DFT results

Br6LiRb2Rh(10-10) surface (P-3m1), t_film = 12.6 Å by r²SCAN → ionization potential (IP) 5.56 eV
AgBaBiSe3(010) surface (P2_1/m), t_film = 4.3 Å by HISS → ionization potential (IP) 5.38 eV
Te3Ti2(100) surface (C2/m), t_film = 18.0 Å by HISS → ionization potential (IP) 4.80 eV
Pb2SSnTe2(11-20) surface (P3m1), t_film = 4.4 Å by r²SCAN → ionization potential (IP) 4.92 eV
InAl2P2As (Cm), (010) surface, 6.0 Å film by MVS → ionization potential (IP) 5.89 eV
Ga4AlAs5 (Imm2), (100) surface, 4.0 Å film by optB88-vdW → ionization potential (IP) 5.34 eV
BiBrSe (P6_3mc), isolated sheet, 4 monolayers by r²SCAN-L (remark: doubtful) → ionization potential (IP) 6.57 eV
K2PbSSe(010) surface (P2_1/m), t_film = 4.3 Å by HSE → ionization potential (IP) 4.45 eV
BaBiHMg(100) surface (P4/nmm), t_film = 9.4 Å by r²SCAN → ionization potential (IP) 3.42 eV
GeN2Sr(110) surface (I-42d), t_film = 8.0 Å by HSE → ionization potential (IP) 4.70 eV
BiSF (P63mc), (11-20) surface, 8.1 Å film by HISS → ionization potential (IP) 6.44 eV
Hg2Te3Zn(11-20) surface (P3m1), t_film = 6.7 Å by HSE → ionization potential (IP) 5.47 eV
Cd2Cs2Po2S(010) surface (C2/m), t_film = 4.7 Å by BLYP → ionization potential (IP) 4.03 eV
K2O4U(001) surface (I4/mmm), t_film = 13.2 Å by HSE → ionization potential (IP) 4.79 eV
Ba3Bi4Sc2(010) surface (C2/m), t_film = 9.9 Å by GGA-PBEsol → ionization potential (IP) 3.53 eV
F6Pb2Sr(001) surface (Immm), t_film = 12.4 Å by sX-LDA → ionization potential (IP) 7.42 eV
KO6Ru2Sc(100) surface (Imm2), t_film = 5.6 Å by GGA-PBEsol (remark: doubtful) → ionization potential (IP) 3.73 eV
O2Sr(110) surface (Immm), t_film = 9.1 Å by HSE → ionization potential (IP) 4.84 eV
ISY, substitutional Se on the S site in a sheet, 1/12 substitution by HSEsol → ionization potential (IP) 7.29 eV
CdMgS3Zn(10-10) surface (P6_3mc), t_film = 3.4 Å by r²SCAN → ionization potential (IP) 5.22 eV
SnTe4Y2(001) surface (C2/m), t_film = 13.5 Å by HSE12s+SOC → ionization potential (IP) 5.32 eV
I3Sc (R-3), isolated sheet, 4 monolayers by r²SCAN+D3(BJ) → ionization potential (IP) 6.50 eV
alpha-Na2O4U(100) surface, t_film = 11.4 Å by r²SCAN → ionization potential (IP) 5.97 eV
KSnFBr2 (P21/m), sheet, 1 layer by rVV10 → ionization potential (IP) 6.03 eV
LiNaSe2Zn(110) surface (C2/m), t_film = 7.6 Å by PBEsol+D3(BJ) → ionization potential (IP) 5.31 eV
Al3As3Ga2Sb2(100) surface (I-4m2), t_film = 8.3 Å by DFT-LDA → ionization potential (IP) 4.88 eV
BiLiSr(100) surface (Pnma), t_film = 12.1 Å by r²SCAN → ionization potential (IP) 3.81 eV
CdS(11-20) surface (R3m), t_film = 4.1 Å by GGA-PBEsol → ionization potential (IP) 6.04 eV [lab value: CdS (phase not stated): ionisation energy = 7.26 eV (photothreshold)]
BiSbSeTe2 (Cm), sheet, 2 layers by r²SCAN+D4 (remark: doubtful) → ionization potential (IP) 5.07 eV
PtSnTe(100) surface (Pca2_1), t_film = 6.5 Å by HSEsol → ionization potential (IP) 4.57 eV
BaPb4Se5(010) surface (Immm), t_film = 6.2 Å by r²SCAN → ionization potential (IP) 4.36 eV
BaFeH8Mg2(10-10) surface (P-3m1), t_film = 11.7 Å by DFT-LDA → ionization potential (IP) 4.09 eV